DFT results

| Compound | Space group | Case | Method | Remark | Result |
|---|---|---|---|---|---|
| amorphous SiO2 with 4.1 OH per nm² | - | reaction O-H* + Hf(NEtMe)4 → O-Hf(NEtMe)3* + HNEtMe (with further changes of bonds; Hf(NEtMe)4 = tetrakis(ethylmethylamido)hafnium), 1.45 nm² cell | r²SCAN+rVV10 | not checked against measurements; one patch of a glass that a learned potential made; other bonds change too; the slab has a lower form | reaction energy with the products still adsorbed, referenced to the separated reactants -3.45 eV; overall reaction energy, separated reactants to separated products -2.05 eV; by-product desorption energy 1.40 eV |
| m-ZrO2(-111) hydroxylated with 4.5 bridging OH nm⁻² | - | tetrakis(dimethylamido)hafnium adsorbed on a full inhibitor layer of acetic acid (bound by AcOH + OH* → C2H3O2* + H2O; 4.5 per nm²), less one molecule per cell,, lateral cell area 1.33 nm², under 10 Pa of gas | transition-state theory on r²SCAN+rVV10 | not checked against measurements; with estimated vibrations | lg θeq for molecular adsorption at 250 °C, with no reactions considered -11.5 |
| NH2⁺ + Nb(NH2)3 + 2e⁻ fragmentation channel of gas-phase Nb(NH2)4 under electron impact | - | - | CCSD(T)//ωB97X-D3(BJ) | not checked against measurements | thermochemical reaction threshold ΔE(0 K) 15.10 eV |
| ClF3 on H-terminated Si0.5Ge0.5(100)-(2×1), with one H per dimer atom | - | coverage 0.82 per nm², reacted: split into Cl (on Si) and 3 × F (on Si), 3 Cl-F bonds opened | r²SCAN+rVV10 | not checked against measurements; one random arrangement of the alloy; other products may be lower | energy change on reactive adsorption of the gas-phase molecule (negative if exothermic) -10.01 eV |
| the gas-phase dissociative ionization e⁻ + ZnEt(OMe) → Zn(OMe)⁺ + C2H5 + 2 e⁻ | - | - | CCSD(T)//ωB97X-D3(BJ) | not checked against measurements | thermochemical reaction threshold ΔE(0 K) 11.42 eV |
| decomposition of chemisorbed or physisorbed CH3C(CH)N to surface-bound CH3CCH and N on Co/Si-terminated CoSi(100) | - | - | optB88-vdW//rev-vdW-DF2 | not checked against measurements | reaction energy with each species adsorbed separately 0.69 eV |
| N on O's site in amorphous InGaZnO4 | - | at an O site originally bonded to Ga at 1.88 Å, Ga at 1.96 Å, Zn at 2.08 Å, In at 2.28 Å | r2SCAN | a learned potential made the glass; not checked against measurements, and a related check on crystals missed; a single hole may be bound too weakly; one site in one model | donor ionization energy (0/+) 0.43 eV; Ec − ε(−/0) 0.71 eV; ε(0/+) − Ev 1.06 eV; acceptor ionization energy (−/0) 0.78 eV |
| gaseous NiCl2(AsH3) | - | name: (arsine)dichloronickel | ωB97M-V//ωB97X-D3(BJ) | spin-contaminated | energy of the relaxed cation relative to the cation at the neutral geometry -0.58 eV |
| cyclic adsorbate cyclo[CH2CH2CH2CH2CH2CH2] on a Rh(211) slab | - | - | rev-vdW-DF2 | - | r_max(C–C), adsorbate-internal bonds 1.53 Å |
| TiNCl_ad → TiCl_ad + N_ad on TiN(100) (mixed N and Ti termination) | - | - | RPBE//rev-vdW-DF2 | this method puts whole depositions too far uphill | reaction energy with each species adsorbed separately 3.10 eV |
| isolated neutral He–He atom pair | - | lowest state found, referenced to the free atoms | scalar-relativistic MP2 | the same calculation in r2SCAN missed its lab check on noble gases' repulsion below 80 eV; less sure, as one determinant describes the pair poorly | interatomic potential at 0.4 Å 41.43 eV |
| Cu | Fm-3m | cleavage fracture on a (111) plane decorated with Nb_Cu substitutional defects, Γ_Nb = 4.52 nm⁻² (1 per 4 primitive 2D cells), cell charge q = 0, cleaved between atomic planes spaced by 2.06 Å | RPBE on rescaled r²SCAN geometries | not checked against measurements | ideal work of separation to form two relaxed surfaces 2.36 J/m² |
| Nb | Im-3m | substitutional Zn on the Nb site at the 1/2⟨111⟩ edge dislocation, 1/2⟨111⟩(110) slip system, dislocation line along ⟨112⟩, one defect every 8.0 Å along the dislocation | RPBE on PBEsol geometries | the same calculation in r2SCAN missed its lab check in other metals | defect–dislocation binding energy, positive for attraction 0.39 eV |
| polar orthorhombic (Pca21) Hf0.5Zr0.5O2 with Mg on 3.12% of the cation sites and compensating vacancies on 1.56% of the O sites | - | (111) film at -2% biaxial strain, one quasi-random Zr16Hf15MgO63 cell, single domain, axis 1 the long one and 3 along the polarization as counted from fluorite | PBEsol | not checked against measurements | second-order elastic constant C11 403 GPa; second-order elastic constant C22 391 GPa; second-order elastic constant C33 379 GPa; second-order elastic constant C23 136 GPa; second-order elastic constant C13 135 GPa; second-order elastic constant C12 169 GPa |
| Hf0.5Zr0.5O2:La (Pca2₁, 6.25% cation-site substitution, 1.56% of O sites vacant for charge balance) | - | (111)-oriented film at +1% epitaxial strain, biaxial, one Hf15Zr15La2O63 special quasirandom structure, uniform switching through the t-phase | r²SCAN+rVV10 | the tetragonal structure is no minimum here, so the path may pass by others | average displacement of the anions with respect to the cations 0.508 Å; mean effective charge of an anion over its switching displacement -1.95 e |
| antiparallel two-layer stack with ZrS2 below, PtSe2 above and atomic planes ordered AbC BaC from the bottom up | - | sites labeled bottom to top, uppercase for anions and lowercase for cations, strained to the same lattice parameter | HSE06-D3(BJ) on r²SCAN+rVV10 geometries | not checked against measurements; sensitive to the layer spacing, which this method didn't relax | energy measured from that of the AbC AcB stacking sequence 18.28 meV per unit cell |
| reaction Ti(N(CH3)2)2* + H* → Ti(N(CH3)2)* + HN(CH3)2* on Si-terminated C49-TiSi2(021) (axes a < c < b) | - | - | r²SCAN+rVV10//rev-vdW-DF2 | this method puts whole depositions too far uphill | reaction energy with each species adsorbed separately 0.27 eV |
| Mo | Im-3m | O interstitial defect (O(i)), in equilibrium with H2O and H2 at 1 bar each, compound phases excluded | r2SCAN | this method missed its lab check on heats of solution | log₁₀ solubility of O (O/host atomic ratio) at 100 °C -28.7; log₁₀ solubility of O (O/host atomic ratio) at 400 °C -16.1; log₁₀ solubility of O (O/host atomic ratio) at 800 °C -10.2 |
| SiHOCH(CH2N(CH3)2)(CH3) on a (111)-oriented Ni surface | - | - | rev-vdW-DF2 | this method missed its lab check | E_form relative to CH4, NH3, H2O, SiH4 and H2 gases 1.66 eV |
| CHCHCHCHCH dissociation into CHCHCH and C2H2 on the Si-terminated (011) surface of MnP-type RhSi (lattice axes b < a < c) | - | - | RPBE//rev-vdW-DF2 | not checked against measurements | reaction energy with each species adsorbed separately -0.36 eV |
| GeSi3 | P-4m2 | Pd interstitial defect (Pd(i)), ordered alloy, elemental reference states for all atomic chemical potentials | HSE06 | a lower state may be missing; a hybrid suits this metal reservoir poorly; not checked against measurements | midgap formation energy 0.49 eV; favored charge state for the Fermi level at the gap center 0.00 e; formation energy at the VBM for charge state 0 0.49 eV |
| zincblende InP | - | Ir-for-In substitution (IrIn), μ_tot(q = 0) = 2 μB, μ_tot(q = -1) = 3 μB | DD-r²SCAN + one-dimensional multiphonon theory with HSE06 coupling | the spin is unsure; such values missed their lab check badly, and real capture can be far faster | electron trapping cross-section at 300 K, direct multiphonon mechanism, trap charge 0 before capture 7.7e-18 cm² |
| Ni(CH2CHCH2)* + H* -> Ni* + CH3CHCH2* on NiSi(111) (Ni/Si termination) | - | - | harmonic transition-state theory on rev-vdW-DF2 | this method missed its lab check on barriers; the saddle is only one stage's, and another may be higher; DFT didn't follow the whole path | log10 k_fwd (s⁻¹ per site, unit coverages) at 200 °C 0.2; log10 k_fwd (s⁻¹ per site, unit coverages) at 300 °C 2.5; log10 k_fwd (s⁻¹ per site, unit coverages) at 400 °C 4.2; log10 of the reverse rate coefficient in s⁻¹ per surface site at 300 °C, for unit coverages of the reacting species 3.5 |
| monoclinic HfO2 | P21/c | Y-for-Hf substitution (YHf) | r²SCAN with HSE06 band edges + a polaron self-interaction correction | a charge may not be stable; such peaks were too low in GaN; this method missed its lab check on levels | luminescence peak if a centre of charge 0 captures an electron radiatively 3.89 eV |